| compound | symmetry | system | theory | remark | isotropic ²⁹Si hyperfine coupling a [MHz] | axial ²⁹Si hyperfine coupling b (A∥ = a + 2b) [MHz] |
|---|---|---|---|---|---|---|
| diamond cubic silicon | No. 227 | point defect Y_i, charge +2, spin 1/2, about C3v symmetry, nucleus: Si with 4 Si at 2.35 Å, 5.99 Å from the atom with the most spin, mean of 3 alike | r2SCAN on HSE06 geometries | the isotropic part lacks core polarization | -16.9 | -0.69 |